Computed values

Compound  Space group  Case  Theory  Remark  Result
tetragonal YC2  I4/mmm  +2% biaxial strain in the (001) plane  HISS  -  density of states within about 0.2 eV of the Fermi energy 0.220 states/eV per atom; mean Fermi velocity ⟨vF⟩ 10.72 10⁵ m/s; E(ε) − E(0) 8.634 meV atom⁻¹; mean in-plane stress (negative in compression) 4.846 GPa
Zr₅Ru  Cmmm  lattice fixed to that of Nb₅Ru  HISS  -  density of states within about 0.2 eV of the Fermi energy 0.705 states/eV per atom
Hf₂Ge  I4/mcm  +3% axial strain in the [100] direction  optB88-vdW  doubtful  density of states within about 0.2 eV of the Fermi energy 0.372 states/eV per atom
LaGaSi2  P-3m1  on the lattice of LaAlSi2  optPBE-vdW  -  density of states within about 0.2 eV of the Fermi energy 0.427 states/eV per atom
InGa₂BAs₄  R3m  -  DFT (PBEsol)  -  density of states within about 0.2 eV of the Fermi energy 0.038 states/eV per atom; Voigt–Reuss–Hill shear modulus 39.12 GPa; polycrystalline Young's modulus (Hill) 99.37 GPa; stiffness matrix element C11 119.1 GPa; stiffness matrix element C12 46.87 GPa; stiffness matrix element C13 38.86 GPa
BaAgAl  P4/nmm  lattice fixed to that of BaAgSn  r²SCAN+SOC  -  density of states within about 0.2 eV of the Fermi energy 1.011 states/eV per atom
GeTa₃C₃Sn  Amm2  -  HISS  -  density of states within about 0.2 eV of the Fermi energy 0.267 states/eV per atom
VTa₂NbC₄  P4/mmm  lattice fixed to that of TiTa₂NbC₄  DFT (PBEsol)  -  density of states within about 0.2 eV of the Fermi energy 0.444 states/eV per atom